Task: estimate the DFT (r2SCAN) result for ZrRh2Cu (space group P4/mmm).
Answer: mean atomic volume 14.8 Å3/atom

Q: What does r2SCAN+U shifted to the HSE06 gap give for Mn2Ba4O7 (space group Cmce)?
A: The real part of the refractive index for E ∥ a at 589 nm is 2.23, the RI at 589 nm (along b) is 2.20 and the index of refraction along c at a wavelength of 589 nm is 2.21.

Task: estimate the r2SCAN+rVV10 result for BiTlNa2Se4 (space group P2/m).
Answer: calculated Eg^dir 0.56 eV and calculated band gap with SOC 0.11 eV

Q: What does DFT (r2SCAN) give for Ga5Ag2Ba (space group Immm)?
A: The stiffness matrix element C44 is 18.7 GPa, the stiffness matrix element C55 is 14.2 GPa and the stiffness matrix element C66 is 36.5 GPa.